DFT results

ZnNiAl₄O₈ (#160)
functional: r2SCAN+U
electrons per atom (filled shells, Zn 3d): 9.9
band centre from the valence band top (filled shells, Zn 3d): -4.55 eV
electrons per atom (filled shells, Ni 3d): 8.1
band centre from the valence band top (filled shells, Ni 3d): -3.07 eV
electrons per atom (filled shells, Al 3p): 0.7
band centre from the valence band top (filled shells, Al 3p): -4.53 eV

Cs₂PdCl₂F₄ (#139)
functional: DFT-r2SCAN
volume: 23 Å³ per atom

BiAuS₂ (#166)
functional: r2SCAN+rVV10
mean electron mass: 0.28 electron masses

Pt₂Cu₅ (#15)
functional: DFT-r2SCAN
interband ε2 (3 eV): 11
interband ε2 (5 eV): 5.1

Ca₃IrIn (#69)
functional: DFT-r2SCAN
mean Bader basin volume (Ca): 15.7 Å³
mean Bader basin volume (Ir): 39.3 Å³
mean Bader basin volume (In): 46.8 Å³

La₂Ni₄SbAs₃ (#115)
functional: DFT-r2SCAN
band centre from the Fermi level (filled shells, Sb 5s): -10.03 eV
electrons per atom (filled shells, Sb 5p): 3.3
band centre from the Fermi level (filled shells, Sb 5p): -4.10 eV
electrons per atom (filled shells, As 4s): 1.6
band centre from the Fermi level (filled shells, As 4s): -11.64 eV
electrons per atom (filled shells, As 4p): 3.7

MgFe3Rh4 (Pmmm)
functional: DFT-r2SCAN
interband ε2 (0.5 eV): 11
interband ε2 (0.75 eV): 11
interband ε2 (1 eV): 21
interband ε2 (1.25 eV): 29
interband ε2 (1.5 eV): 33
interband ε2 (2 eV): 32

Mg₆In₁₂Sn (#166)
functional: DFT-r2SCAN
energy of formation: 0.0 eV per atom

K₂VPN₄ (#82)
functional: DFT-r2SCAN
r2SCAN gap without the coupling: 1.74 eV

LaYSb (P4/nmm)
functional: r2SCAN+rVV10
resistivity times mean free path along worst axis: 78.4 ×10⁻¹⁶ Ω m²
spin polarisation of current: 8 %

Cu₃AlSe₄ (#121)
functional: DFT-r2SCAN
interband ε2 (3 eV): 0.02
interband ε2 (5 eV): 9.5

Nb₂Se₃ (#11)
functional: r2SCAN+rVV10
resistivity times mean free path along worst axis: 131 ×10⁻¹⁶ Ω m²
spin polarisation of current: -4 %

CsSrHgI₅ (#15)
functional: r2SCAN+rVV10
volume: 48 Å³ per atom

Co5Ru (Cm)
functional: DFT-r2SCAN
net moment: 1.6 μB per atom

Y₈SiAs₄S₃ (#166)
functional: DFT-r2SCAN
nearest neighbours (Y–Si): 2.84 Å
nearest neighbours (Y–As): 2.85 Å
nearest neighbours (Y–S): 2.87 Å

Ta₃Mo₂Au (#123)
functional: DFT-r2SCAN
resistivity times mean free path along worst axis: 10.2 ×10⁻¹⁶ Ω m²

MgCu2-type terbium dialuminide
functional: DFT-r2SCAN
wavelength (dip in reflectance): 390 nm
reflectance (dip in reflectance): 51 %

GeI₃Cl (#31)
functional: r2SCAN+rVV10
electrons per atom (filled shells, Ge 4s): 1.3
band centre from the valence band top (filled shells, Ge 4s): -9.53 eV
electrons per atom (filled shells, Ge 4p): 2.2
electrons per atom (filled shells, I 5p): 5.1
band centre from the valence band top (filled shells, I 5p): -1.48 eV
electrons per atom (filled shells, Cl 3p): 5.3

ScAlSn (#63)
functional: DFT-r2SCAN
states at the Fermi level per eV per atom of its element (Sc 3d): 0.53
states at the Fermi level per eV per atom of its element (Al 3p): 0.11
states at the Fermi level per eV per atom of its element (Sn 5s): 0.011
states at the Fermi level per eV per atom of its element (Sn 5p): 0.33

ThCoGa (#189)
functional: DFT-r2SCAN
absorption of a small sphere in water (400 to 700 nm): 11 μm²/μm³
absorption of a small sphere in water (700 to 1350 nm): 4.2 μm²/μm³

Ba₃SrAm₂Ir₂O₁₂ (#81)
functional: DFT-r2SCAN
theoretical band gap with spin-orbit coupling: 0.00 eV

LiGeTaO5 (P21/c)
functional: DFT-r2SCAN
elastic constant (C44): 52.8 GPa
elastic constant (C55): 96.5 GPa
elastic constant (C66): 49.8 GPa
elastic constant (C15): 55.1 GPa
elastic constant (C25): -8.1 GPa
elastic constant (C35): -17.4 GPa

CaLaCo (#63)
functional: DFT-r2SCAN
nearest neighbours (Co–Co): 2.26 Å
nearest neighbours (La–Co): 2.98 Å
nearest neighbours (Ca–Ca): 3.89 Å

Hf₂CuIn (#139)
functional: DFT-r2SCAN
energy of formation: -0.2 eV per atom